Calculated properties

PW91 gives monoclinic Zn6TeSO4 [No. 8] (remark: doubtful: it includes the strain energy of another functional's geometry) an energy of mixing from Zn3SO2 and Zn3TeO2 in the Cmc21 structure of 10.88 meV/atom.